DFT results

crystal & space group & case & theory & remark & surface formation energy [J/m²] \\
\hline
Al$_2$CuPtTi$_2$(11$\bar{2}$0) & P$\bar{6}$m2, hexagonal & slab thickness = 4.3 Å & WC & doubtful: it includes the strain energy of another functional's geometry & 1.89 \\